Computed values

r²SCAN with the gap of HSE06, with independent particles predicts that α-trisilicon tetranitride has a k (film, λ = 193 nm) of 0.01 and a refractive index n of the film at 193 nm of 2.36.

r²SCAN+U with the gap of HSE06, with independent particles gives Nd2WO6 in C2/c a k (film, λ = 193 nm) of 0.74 and a refractive index n of the film at 193 nm of 2.38.